Calculations on monoclinic Ti-Fe-Co compound Ti$_{3}$Fe$_{2}$Co (space group Cm, #8) with GGA-PBEsol yield an E$_{form}$ of -0.23 eV per atom. With LDA, we obtain for orthorhombic titanium niobium silicide Ti$_{3}$NbSi$_{2}$ (space group Cmmm, #65) a density of states within about 0.4 eV of the Fermi energy of 0.662 states/eV per atom. With GGA-PBEsol, we obtain for rhombohedral Sb$_{4}$MnSe$_{8}$ (space group R$\bar{3}$m, #166) (constrained to the Ti$_{4}$MnSe$_{8}$ lattice) a mean nearest-neighbour distance of 2.560 Å and a mean distance between the antimony site and the 6 closest atoms of 2.748 Å. With r²SCAN, we obtain for Ge2SnS2Te (space group P-3m1) an E$_{form}$ of -0.16 eV per atom. With r²SCAN, we obtain for orthorhombic InGa$_{3}$AsP$_{3}$ (space group Amm2, #38) a computed lowest direct bandgap of 0.942 eV. With r²SCAN, we obtain for Pb3Sn3Se5Te (space group C2/m) a lattice parameter along the a axis of 13.77 Å, a cell parameter along the b axis of 6.183 Å, a cell parameter along the c axis of 8.709 Å, a ρ of 7.080 g/cm³, a mean nearest-neighbour distance of 3.045 Å and a lattice parameter β (conventional cell) of 108.3 °. Calculations on monoclinic C$_{4}$H$_{4}$N$_{6}$S$_{2}$ (space group C2/c, #15) (at 4 GPa) with r2SCAN+D3(BJ) yield a longest center-to-vertex distance in the N coordination polyhedron of 1.360 Å and a volume strain ε$_{V}$ of -15.21 %. With rSCAN, we obtain for tetragonal Ti-Fe-Ga compound TiFeGa (space group I4mm, #107) (remark: doubtful) a magnetic moment of 0.28 μB per atom. With r2SCAN-L, we obtain for V₂ReS₆ (space group Cm, monoclinic) (+1.5% uniaxial deformation along [010]) a computed VBM–CBM gap of 0.00 eV. Calculations on tetragonal La$_{4}$Cu$_{4}$O$_{4}$SSe$_{3}$ (space group P4mm, #99) (ε = +1.6% along [110], all other strain components zero) with GW (G0W0 from HSE06) yield a computed lowest direct bandgap of 2.741 eV. With BLYP, we obtain for RhSn2 (space group I4/mcm) (+2% biaxial strain in the (110) plane, other dimensions held) a density of states within about 0.2 eV of the Fermi energy of 0.440 states/eV per atom. Calculations on tetragonal Cu-Ag-Zn compound CuAg$_{4}$Zn$_{4}$ (space group I4/mmm, #139) (constrained to the AuAg$_{4}$Zn$_{4}$ lattice) with GGA-PBEsol yield a density of states within about 0.2 eV of the Fermi energy of 0.296 states/eV per atom. With SOGGA11-X, we obtain for ScIn6GaN8 (space group P3m1) a computed lowest direct bandgap of 3.007 eV and a median of the optical transition energies of 8.629 eV. With GGA-PBEsol, we obtain for orthorhombic Mg-Ti-Pd compound MgTiPd$_{4}$ (space group Cmmm, #65) an E$_{form}$ of -0.53 eV per atom. With HSE03, we obtain for tetragonal gadolinium palladium silicide GdPd$_{2}$Si$_{2}$ (space group I4/mmm, #139) (uniaxial [001] strain of -4.5%) a computed VBM–CBM gap of 0.00 eV. With GGA-PBEsol, we obtain for orthorhombic strontium aluminum silicide Sr$_{4}$Al$_{5}$Si (space group Amm2, #38) a minimum optical phonon frequency ω$_{min}$ at the Γ point (imaginary modes negative) of 61.64 cm^-1.